DFT results

We ran r2SCAN on the LiAlTiO₄ (1 0 3) surface (space group Imma) and found that its surface energy per unit area is 1.46 J/m2.